DFT results

crystal  case  functional  remark  energy of the final state relative to the neutral passivated site alone and a hole at the valence edge of 4H-SiC [eV]
carbon dangling bond with three silicon back bonds near the interface between SiO₂ and the polar surfaces of 4H-SiC  0.8 Å into the 4H-SiC from interface 2, the C face, (000-1), of 4H-SiC against SiO2, total charge +1, reaction: C-H → bare C + H on a nearby anion  HISS  one path at one site in one model; the products have a lower arrangement; the same calculation in HSE06 missed its lab check  1.43